DFT results

Within rigid-ion Morse (force field), Zn3MgO4 [P-4m2, #115] (+3% strain applied along the [110] axis) is found to have a lowest optical phonon frequency at Γ (imaginary shown as negative) of 113.7 cm-1.
Within PBEsol, NiSi [Pmmn, #59] (-2.25% [100] uniaxial strain, lateral dimensions fixed) is found to have a lowest optical phonon frequency at Γ (imaginary shown as negative) of 181.8 cm-1.
Within PET-OMat-S (machine-learned potential), a 2D sheet of SnSe (both in-plane lattice constants changed by +2%) is found to have a lowest optical phonon frequency at Γ (imaginary shown as negative) of 47.74 cm-1.
Within PBEsol, CuAl [P4/mmm] is found to have a lowest optical phonon frequency at Γ (imaginary shown as negative) of 247.6 cm-1.